Crystal; Symmetry; System; Theory; Remark; Result
AlBLi₂S₄; I4̄; Ge_B defect, 1 in every 8 substituted; SCAN+rVV10; -; "theoretical largest spacing between adjacent energy levels near the Fermi level 2.195 eV; theoretical energy separation between the highest filled and lowest empty states 0.588 eV"
tetragonal H₄IN; -; Te_I defect, 1 in every 8 substituted; rVV10; -; "theoretical largest spacing between adjacent energy levels near the Fermi level 2.645 eV; theoretical energy separation between the highest filled and lowest empty states 0.000 eV"
Ca₂HN; Fd3̄m; neutral Hᵢ defect, 32-atom supercell; HSE06; -; "theoretical largest spacing between adjacent energy levels near the Fermi level 2.369 eV; theoretical energy separation between the highest filled and lowest empty states 0.000 eV; total spin moment m_s of the cell 1 μB; highest spin moment of any atom 0.189 μB"
Ge7SSe3Te3; Cm; -; WC; -; "theoretical largest spacing between adjacent energy levels near the Fermi level 0.418 eV; theoretical energy separation between the highest filled and lowest empty states 0.418 eV"
Ge₃Si; R3m; -; r²SCANh; -; "theoretical largest spacing between adjacent energy levels near the Fermi level 1.240 eV; theoretical energy separation between the highest filled and lowest empty states 1.240 eV"
Li2TiF6; P-31m; neutral Li vacancy, 27-atom cell; PBEsol; -; "theoretical largest spacing between adjacent energy levels near the Fermi level 4.687 eV; theoretical energy separation between the highest filled and lowest empty states 0.000 eV"
pyrite-type N₂Pd; Pa3̄; -; HSE06; -; "theoretical largest spacing between adjacent energy levels near the Fermi level 0.907 eV; theoretical energy separation between the highest filled and lowest empty states 0.907 eV"
HfSSe₇Sn₃; P3m1; Sb_Se defect (site 4 of 7), 1 in every 21 substituted; ωB97X; doubtful: a missing or small moment may come from starting with too little spin, or none; "theoretical largest spacing between adjacent energy levels near the Fermi level 0.260 eV; theoretical energy separation between the highest filled and lowest empty states 0.000 eV; total spin moment m_s of the cell 0.000 μB; highest spin moment of any atom 0.000 μB"